DFT results

## VTi3Si2Ge2 (Pm, monoclinic)
SevenNet-0 (machine-learned potential) results
V/N: 15 Å³ per atom